GaAlAs2 (P-4m2) with Zn on 3.12% of the Ga sites (3.4×10²⁰ cm⁻³), ordered alloy, periodic array of neutral dopants, at the undoped r2SCAN lattice, no spin-orbit coupling
functional: LAK on r²SCAN geometries
remark: not checked against measurements
energy of the conduction valley at Γ relative to the band edge (undoped host): 0.144 eV
change on doping in the energy of the conduction valley at Γ relative to the band edge: -0.002 eV
energy of the conduction valley at 0.94 of the way from Γ to M relative to the band edge (undoped host): 0.248 eV
change on doping in the energy of the conduction valley at 0.94 of the way from Γ to M relative to the band edge: -0.005 eV